Calculated properties

At the r2SCAN level, Ba2SrCaAu in P4/mmm shows a reflectance (450 nm) of 51 %, a reflectance (550 nm) of 65 %, a reflectance (633 nm) of 75 % and a reflectance (650 nm) of 76 %. At the r2SCAN level, Rh2TiGa in Fm-3m shows a reflectance (450 nm) of 47 %, a reflectance (550 nm) of 47 %, a reflectance (633 nm) of 48 % and a reflectance (650 nm) of 47 %. According to r2SCAN, Zr4InGaN2 in P-6m2 has a reflectance (450 nm) of 56 %, a reflectance (550 nm) of 55 %, a reflectance (633 nm) of 52 % and a reflectance (650 nm) of 52 %. At the r2SCAN level, Ba2Ir3As4 in Fmmm shows a reflectance (450 nm) of 45 %, a reflectance (550 nm) of 44 %, a reflectance (633 nm) of 42 % and a reflectance (650 nm) of 41 %. At the r2SCAN level, TiIr4Zn3 in I4/mmm shows a reflectance (450 nm) of 53 %, a reflectance (550 nm) of 51 %, a reflectance (633 nm) of 51 % and a reflectance (650 nm) of 51 %. According to r2SCAN, Heusler Ni2ZrIn has a reflectance (450 nm) of 44 %, a reflectance (550 nm) of 40 %, a reflectance (633 nm) of 48 % and a reflectance (650 nm) of 50 %. At the r2SCAN level, Y2Pd2In in C2/c shows a reflectance (450 nm) of 40 %, a reflectance (550 nm) of 54 %, a reflectance (633 nm) of 63 % and a reflectance (650 nm) of 64 %. According to r2SCAN, Li2CaSi in Pmmn has a reflectance (450 nm) of 46 %, a reflectance (550 nm) of 49 %, a reflectance (633 nm) of 47 % and a reflectance (650 nm) of 48 %. According to r2SCAN, SrPtIn5 in P4/mmm has a reflectance (450 nm) of 65 %, a reflectance (550 nm) of 68 %, a reflectance (633 nm) of 72 % and a reflectance (650 nm) of 72 %. At the r2SCAN level, Sr3Ni2Cu4P6 in Immm shows a reflectance (450 nm) of 30 %, a reflectance (550 nm) of 37 %, a reflectance (633 nm) of 47 % and a reflectance (650 nm) of 48 %. At the r2SCAN level, Sr3Mg2In3 in Immm shows a reflectance (450 nm) of 58 %, a reflectance (550 nm) of 61 %, a reflectance (633 nm) of 62 % and a reflectance (650 nm) of 61 %. At the r2SCAN level, LaZn2Ge2 in P4/nmm shows a reflectance (450 nm) of 58 %, a reflectance (550 nm) of 59 %, a reflectance (633 nm) of 60 % and a reflectance (650 nm) of 60 %. At the r2SCAN level, CsRbAu2Hg2 in P-3m1 shows a reflectance (450 nm) of 38 %, a reflectance (550 nm) of 30 %, a reflectance (633 nm) of 21 % and a reflectance (650 nm) of 18 %. According to r2SCAN, Cu2InSn2 in C2/c has a reflectance (450 nm) of 80 %, a reflectance (550 nm) of 82 %, a reflectance (633 nm) of 81 % and a reflectance (650 nm) of 81 %. According to r2SCAN, HfNbFe2 in P4/mmm has a reflectance (450 nm) of 54 %, a reflectance (550 nm) of 56 %, a reflectance (633 nm) of 57 % and a reflectance (650 nm) of 57 %. According to r2SCAN, Ac2Ni2In in Cmmm has a reflectance (450 nm) of 54 %, a reflectance (550 nm) of 58 %, a reflectance (633 nm) of 58 % and a reflectance (650 nm) of 58 %. According to r2SCAN, WPt5Zn4 in P4/mmm has a reflectance (450 nm) of 55 %, a reflectance (550 nm) of 62 %, a reflectance (633 nm) of 66 % and a reflectance (650 nm) of 66 %. According to r2SCAN, Zr2Se in C2/m has a reflectance (450 nm) of 40 %, a reflectance (550 nm) of 46 %, a reflectance (633 nm) of 50 % and a reflectance (650 nm) of 51 %. According to r2SCAN+rVV10, La6CBi2N in Fm-3m has a reflectance (450 nm) of 31 %, a reflectance (550 nm) of 23 %, a reflectance (633 nm) of 36 % and a reflectance (650 nm) of 37 %. At the r2SCAN level, Zr5In2Si2 in Cmce shows a reflectance (450 nm) of 49 %, a reflectance (550 nm) of 50 %, a reflectance (633 nm) of 52 % and a reflectance (650 nm) of 52 %. According to r2SCAN+rVV10, Sr2PdAu3Sb4 in P-4m2 has a reflectance (450 nm) of 47 %, a reflectance (550 nm) of 43 %, a reflectance (633 nm) of 43 % and a reflectance (650 nm) of 44 %. At the r2SCAN level, YCuGa in C2/m shows a reflectance (450 nm) of 39 %, a reflectance (550 nm) of 49 %, a reflectance (633 nm) of 55 % and a reflectance (650 nm) of 56 %. According to r2SCAN+rVV10, Ba2Pd3AuSb4 in P-4m2 has a reflectance (450 nm) of 37 %, a reflectance (550 nm) of 37 %, a reflectance (633 nm) of 47 % and a reflectance (650 nm) of 48 %. At the r2SCAN level, Mg2NiPdGa4 in Amm2 shows a reflectance (450 nm) of 56 %, a reflectance (550 nm) of 54 %, a reflectance (633 nm) of 58 % and a reflectance (650 nm) of 60 %. According to r2SCAN, BaPd2Ge in R-3m has a reflectance (450 nm) of 44 %, a reflectance (550 nm) of 51 %, a reflectance (633 nm) of 46 % and a reflectance (650 nm) of 47 %. At the r2SCAN level, Y2Pd4GeSi3 in P-4m2 shows a reflectance (450 nm) of 43 %, a reflectance (550 nm) of 50 %, a reflectance (633 nm) of 60 % and a reflectance (650 nm) of 60 %. According to r2SCAN, Ca4Ni in Pm-3m has a reflectance (450 nm) of 63 %, a reflectance (550 nm) of 67 %, a reflectance (633 nm) of 64 % and a reflectance (650 nm) of 66 %. According to r2SCAN, Ca2RhAu in P4/mmm has a reflectance (450 nm) of 54 %, a reflectance (550 nm) of 62 %, a reflectance (633 nm) of 66 % and a reflectance (650 nm) of 67 %. According to r2SCAN, ZnAl2 in Pnma has a reflectance (450 nm) of 87 %, a reflectance (550 nm) of 85 %, a reflectance (633 nm) of 79 % and a reflectance (650 nm) of 77 %. According to r2SCAN, Zr3Ru2Pt in P4/mmm has a reflectance (450 nm) of 46 %, a reflectance (550 nm) of 47 %, a reflectance (633 nm) of 50 % and a reflectance (650 nm) of 52 %. According to r2SCAN, Zr2CuAl8 in P4/mmm has a reflectance (450 nm) of 53 %, a reflectance (550 nm) of 50 %, a reflectance (633 nm) of 55 % and a reflectance (650 nm) of 56 %. At the r2SCAN level, Ba8RhPd2Pt in Cmmm shows a reflectance (450 nm) of 35 %, a reflectance (550 nm) of 37 %, a reflectance (633 nm) of 48 % and a reflectance (650 nm) of 50 %.